Computed values

| crystal | symmetry | theory | magnetization M [μB per atom] |
|---|---|---|---|
| CoGe | Pm-3m | DFT-PBE | 0.43 |